{"compound": "CaYAg2Sn2", "space_group": "P-3m1", "method": "DFT (PBEsol)", "remark": "without LO-TO splitting", "highest Γ-point phonon frequency [cm^-1]": 197}
{"compound": "LiCd2AlSe4", "space_group": "I-4", "method": "SCAN+rVV10", "electron band mass [m0]": 0.19}